According to PET-OMat-S (machine-learned potential), AuBiS2 (R-3m) has a lowest optical phonon at the zone centre (negative if imaginary) of 43.22 cm⁻¹. At the PBEsol level, CeCoSb2 (P4/nmm) (spins up-up-down-down) shows a theoretical band gap of 0.00 eV. According to r²SCAN, SnGeSe2 (C2/m) has a volume of 24.6 Å³ per atom. According to r²SCAN, WPt2Se3Te3 (Cm) (at 4 GPa) has a density of states within about 0.2 eV of the Fermi level of 0.589 states/eV per atom. At the rVV10 level, C2H6Hg (P21/c, no. 14) (remark: doubtful) shows a hole mass (harmonic mean over directions) of 2.495 m_e. According to MACE-MPA-0 (machine-learned potential), MnAl (P4/mmm, no. 123) (-0.75% uniaxial strain parallel to [001]) has an energy relative to the unstrained cell of 0.254 meV/atom and a uniaxial stress, positive in tension of -0.797 GPa. At the MACE-MPA-0 (machine-learned potential) level, FePd6Au (P4/mmm, no. 123) shows a lowest optical phonon at the zone centre (negative if imaginary) of 87.20 cm⁻¹. According to mBEEF, PtAuSe2 (P2/m) has a density of states within about 0.2 eV of the Fermi level of 0.239 states/eV per atom.